Calculated properties

Compound & Space group & Case & Theory & Remark & Result \\
\hline
In2Al3P4Sb & R3m & -1% biaxial strain in the (11-20) plane & r2SCAN+D3(BJ) & - & E(ε) − E(0) 2.299 meV/atom; direction-averaged in-plane stress σip (positive for tension) -1.542 GPa \\
TaGe2 & P6222 & +0.75% shear strain between [0001] and [1-100] & MACE-MPA-0 (machine-learned potential) & - & E(ε) − E(0) 0.295 meV/atom; shearing stress (τ) 0.775 GPa \\
2H-molybdenum ditelluride & No. 194 & +3.6% [11-20]/[0001] shear strain & r2SCAN+rVV10 & - & E(ε) − E(0) 1.857 meV/atom; shearing stress (τ) 0.624 GPa \\
zirconium monosulfide (ZrS) & No. 129 & biaxial ε∥ = -1%, (001) plane & PET-MAD-S 1.6 (machine-learned potential) & doubtful: it relaxed to a cell whose proportions differ from the given one's by over 8% & E(ε) − E(0) 3.557 meV/atom; direction-averaged in-plane stress σip (positive for tension) -3.027 GPa \\
ordered In0.5Al0.5BN2 & No. 6 & under uniaxial strain of -0.75% in the [001] direction & MS1 & - & E(ε) − E(0) 0.678 meV/atom; uniaxial stress (tension positive) -2.870 GPa \\
4H-zinc sulphide & No. 186 & under uniaxial strain of +1.2% in the [11-20] direction & Stillinger-Weber (force field) & - & E(ε) − E(0) 0.513 meV/atom; uniaxial stress (tension positive) 0.711 GPa \\
Al4NPAs2 & No. 111 & biaxial ε∥ = +1%, (001) plane & TM & - & E(ε) − E(0) 1.535 meV/atom; direction-averaged in-plane stress σip (positive for tension) 1.371 GPa \\
Be2ZnHgS4 & P-42m & -1% biaxial strain in the (001) plane & r2SCAN & - & E(ε) − E(0) 1.234 meV/atom; direction-averaged in-plane stress σip (positive for tension) -1.099 GPa \\
Cs2TlVSe4 & I-42m & -1.5% uniaxial strain along [110] & r2SCAN & - & E(ε) − E(0) 0.071 meV/atom; uniaxial stress (tension positive) -0.043 GPa \\
Ga2O3 & R3m & -1% biaxial strain in the (0001) plane & r2SCAN & - & E(ε) − E(0) 3.660 meV/atom; direction-averaged in-plane stress σip (positive for tension) -5.343 GPa \\
hafnium molybdate (HfMo2O8) & No. 164 & (0001) biaxial strain, ε∥ = -3.6%, ε⊥ = 0 & r2SCAN+D3(BJ) & - & E(ε) − E(0) 25.90 meV/atom; direction-averaged in-plane stress σip (positive for tension) -7.806 GPa \\
BaMgZrSe4 & P4/nbm & +2.4% biaxial strain in the (001) plane, other dimensions held & r2SCAN & - & E(ε) − E(0) 6.129 meV/atom; direction-averaged in-plane stress σip (positive for tension) 1.188 GPa \\